Computed values

Compound & Space group & System & Method & Strain normal to the (001) plane [%] \\
\hline
CaMnSb2 & P4/nmm & -1.5% biaxial strain in the (001) plane & r2SCAN meta-GGA & 1.074 \\
La5As4Sb & I4/mmm & +0.75% biaxial strain in the (001) plane & r2SCAN meta-GGA & -0.229 \\